Calculated properties

Ta (space group Im-3m), in compression along [111], other stresses relaxed by r2SCAN (remark: past the first instability in r2SCAN) -> distance between the Ta-Ta neighbours that the load stretches most (at 22% compressive strain) 3.011 Å, distance between the Ta-Ta neighbours that the load stretches most (at 24% compressive strain) 3.024 Å, distance between the Ta-Ta neighbours that the load stretches most (at 26% compressive strain) 3.037 Å, distance between the Ta-Ta neighbours that the load stretches most (at 28% compressive strain) 3.051 Å, distance between the Ta-Ta neighbours that the load stretches most (at 30% compressive strain) 3.066 Å